With AM05, we obtain for LiRuBr4 (I-4) a volume of 34.3 Å³ per atom.
With SevenNet-0 (machine-learned potential), we obtain for Li2RhO2F (P-3m1) a volume of 9.7 Å³ per atom.
With r²SCAN, we obtain for MgV3N (Pm-3m) a volume of 12.6 Å³ per atom.
Calculations on NiAl2 (P21/m) with mBEEF yield a volume of 13.2 Å³ per atom.
With HSE06, we obtain for Ba3Sc2WO9 (P-3m1) a calculated band gap of 3.86 eV.
Calculations on CoSi2 (I4/mcm) (at 1.5 GPa) with GFN1-xTB (tight binding) (remark: without LO-TO splitting) yield a top optical phonon of 378 cm⁻¹.
With r²SCAN, we obtain for ordered CdS₀.₂₅Te₀.₇₅ (Amm2, No. 38) (remark: without LO-TO splitting) a top optical phonon of 238 cm⁻¹.
Calculations on Ba₂SrSiO₅ (I4/mcm, No. 140) with HSE06 (remark: doubtful: it includes the strain energy of another functional's geometry) yield an energy of mixing from Ba3SiO5 and Sr3SiO5 in the I4/mcm structure of 56.99 meV/atom.
With r²SCAN, we obtain for La₂Ge₂Se (R-3m, No. 166) a lattice constant a of 4.356 Å, a lattice constant c of 23.81 Å, a density of 6.392 g/cm³, a mean distance to the nearest neighbour of 2.900 Å, a shortest distance from Se to its first shell of neighbours of 3.147 Å and a longest distance from Se to its first shell of neighbours of 3.147 Å.
Calculations on CsRbLi₂Sn₂S₄ (Cm, No. 8) with PBEsol yield a hole mass (harmonic mean over directions) of 1.462 m_e, a shear modulus (Hill average) of 7.66 GPa, a Young's modulus (Hill average) of 19.99 GPa, a Poisson's ratio (Hill average) of 0.306 and a longitudinal speed of sound in a polycrystal of 2.737 km/s.
With LDA (VWN), we obtain for intermetallic MoRh₂Zn (P4/mmm, No. 123) a density of states within about 0.2 eV of the Fermi level of 0.612 states/eV per atom and a mean Fermi velocity of 5.375 10⁵ m/s.
Calculations on MgPSe₂Br (C2/m, No. 12) with PET-OMat-S (machine-learned potential) yield a lowest optical phonon at the zone centre (negative if imaginary) of 33.31 cm⁻¹, a mean lattice thermal conductivity at 300 K of 1.230 W/(m K) and a mean lattice thermal conductivity at 300 K with a single isotope of each element of 1.238 W/(m K).
Calculations on ordered Sn₀.₂₅Ge₀.₃₇₅Si₀.₃₇₅ (R3m, No. 160) with SevenNet-0 (machine-learned potential) yield a lowest optical phonon at the zone centre (negative if imaginary) of 28.09 cm⁻¹.
Calculations on intermetallic SrCaPt₃Zn (R3m, No. 160) (ε_[1-100] = +1.5%, uniaxial) with MACE-MPA-0 (machine-learned potential) yield an energy relative to the unstrained cell of 1.705 meV/atom and a uniaxial stress, positive in tension of 1.834 GPa.
Calculations on Cu₂GeTe₃ (P31m, No. 157) with PET-OMat-S (machine-learned potential) yield a lowest optical phonon at the zone centre (negative if imaginary) of 31.27 cm⁻¹.
Calculations on chalcopyrite AgAlTe₂ (ε_[110] = -1.6%, uniaxial) with PBEsol (remark: without LO-TO splitting) yield a top optical phonon of 316 cm⁻¹.